Computed values

When NbS2 (space group R-3m) is calculated with rev-vdW-DF2, the magnetic moment is 0.00 μB/atom.